Computed values

crystal  symmetry  theory  density of states at the Fermi level with spin-orbit coupling [per eV per atom]
Pt9Sn2Ta  P4/mmm, no. 123  r2SCAN meta-GGA  0.32